| compound | space group | theory | effective mass of electrons [m₀] |
|---|---|---|---|
| Ca₂La₃Si₃O₁₃ | P6₃/m, hexagonal | DFT (r2SCAN) | 7.20 |